rhombohedral NbSSe (space group R3m, no. 160), 2D sheet, thickness of 2 layers by PBE+D3(BJ) → cleaving energy 0.61 J/m2
trigonal B2CTe (space group P3m1, no. 156), 2D sheet, thickness of 5 layers by rev-vdW-DF2 (remark: doubtful) → cleaving energy 0.60 J/m2
hexagonal MoSTe (space group P63mc, no. 186), 2D sheet, thickness of 3 layers by PBE+D3(BJ) → cleaving energy 0.86 J/m2
rhombohedral Bi2GeTe4 (space group R-3m, no. 166), 2D sheet, 1-layer by DFT (LDA) → cleaving energy 0.29 J/m2
rhombohedral Bi2Te3 (space group R-3m, no. 166), 2D sheet, thickness of 2 layers by PBE+D3(BJ) → cleaving energy 0.46 J/m2
monoclinic ordered W0.5Mo0.5Te2 (space group C2/m, no. 12), 2D sheet, thickness of 2 layers by PET-OMat-S+D3(BJ) (machine-learned potential) → cleaving energy 0.60 J/m2
monoclinic ordered SnS1.5Se0.5 (space group C2/m, no. 12), 2D sheet, thickness of 2 layers by r2SCAN+D3(BJ) → cleaving energy 0.29 J/m2
rhombohedral SSeZr (space group R3m, no. 160), 2D sheet, thickness of 3 layers by DFT (LDA) → cleaving energy 0.28 J/m2
WSTe (space group R3m), sheet, 2 layers by PBE+D3(BJ) → cleaving energy 0.79 J/m2
rhombohedral ordered GaTe0.5Se0.5 (space group R3m, no. 160), 2D sheet, thickness of 2 layers by PBE+D3(BJ) → cleaving energy 0.33 J/m2
stibnite S3Sb2 (space group Pnma, no. 62), 2D sheet, thickness of 2 layers by PBE+D3(BJ) → cleaving energy 0.58 J/m2
monoclinic PtSe2Te2Ti (space group Pm, no. 6), 2D sheet, 1-layer by r2SCAN+D3(BJ) → cleaving energy 0.43 J/m2
orthorhombic ordered MoS1.5Se0.5 (space group Pmn21, no. 31), 2D sheet, 1-layer by PBE+D3(BJ) → cleaving energy 0.53 J/m2
2H-S2W (space group P63/mmc, no. 194), 2D sheet, thickness of 3 layers by rev-vdW-DF2 → cleaving energy 0.39 J/m2
trigonal STeTi (space group P3m1, no. 156), 2D sheet, 1-layer by PBE+D3(BJ) → cleaving energy 0.55 J/m2
monoclinic S4SnTi (space group P2/m, no. 10), 2D sheet, thickness of 2 layers by vdW-DF → cleaving energy 0.33 J/m2
ZnIn2S4 (space group P63mc), sheet, 2 layers by r2SCAN+D3(BJ) → cleaving energy 0.67 J/m2
hexagonal SSeSn (space group P63mc, no. 186), 2D sheet, thickness of 4 layers by DFT (LDA) → cleaving energy 0.20 J/m2
rhombohedral ordered Mo0.25W0.75S2 (space group R3m, no. 160), 2D sheet, 1-layer by SevenNet-0+D3(BJ) (machine-learned potential) → cleaving energy 0.54 J/m2
NbMoReS6 (space group Cm), sheet, 3 layers by PBE+D3(BJ) → cleaving energy 0.56 J/m2
β-ClNZr, 2D sheet, thickness of 2 layers by r2SCAN+rVV10 → cleaving energy 0.25 J/m2
rhombohedral BN, 2D sheet, 1-layer by rVV10 → cleaving energy 0.40 J/m2
trigonal MoSeTe (space group P-3m1, no. 164), 2D sheet, thickness of 2 layers by DFT (LDA) → cleaving energy 0.24 J/m2
2H-I2Pb, 2D sheet, 1-layer by CHGNet 0.3.0+D3(BJ) (machine-learned potential) → cleaving energy 0.19 J/m2